First-principles data

1. ThOTe in No. 129: LDA formation energy per atom -2.8 eV atom⁻¹
2. Y(TeO3)F in No. 11: r2SCAN+rVV10 formation energy per atom -2.7 eV atom⁻¹
3. Y2O2(SeO3) in No. 62: r2SCAN+rVV10 formation energy per atom -2.8 eV atom⁻¹
4. KAs4O6Br in No. 191: vdW-DF3-opt2 formation energy per atom -1.4 eV atom⁻¹